amorphous InGaZnO4 of low density (5.53 g/cm³), O atom (bonded to 2 In and 2 Ga; 2.81 Å from the defect) at an O vacancy holding two H (charge 0; as two H on metals; the missing O was bonded to 3 In and 1 Ga; nearest metals Ga at 1.9 Å, In at 2.3 Å, In at 2.4 Å, In at 2.8 Å and In at 3.6 Å) / r²SCAN (remark: not checked against measurements; a learned potential made the glass; includes a lasting rearrangement of the glass; with the core hole its sign may differ) / initial-state ΔBE(O 1s) vs. the O mean in the defect-free film: 0.44 eV / O 1s BE shift (initial state only, same atom, defective minus pristine): 0.08 eV
amorphous multicomponent oxide with In, Ga and Zn cations in a mole ratio of 2:1:1, O atom (bonded to 1 In, 1 Ga and 1 Zn; to 2 In and 1 Zn without the defect; 2.56 Å from the defect) at an O vacancy holding one H (charge -1; as H on metal; the missing O was bonded to 3 In and 1 Zn; nearest metals Zn at 1.9 Å, In at 2.2 Å, In at 2.2 Å, In at 2.8 Å and Zn at 3.5 Å) / r²SCAN (remark: not checked against measurements; a learned potential made the glass; it may ionize in a larger cell; metals trap two of the electrons, and in HSE06 such forms are almost never as stable as charge +1; without the cell's charged background, about 0.2 eV higher per unit of positive charge; with the core hole its sign may differ) / initial-state ΔBE(O 1s) vs. the O mean in the defect-free film: -0.25 eV / O 1s BE shift (initial state only, same atom, defective minus pristine): -0.04 eV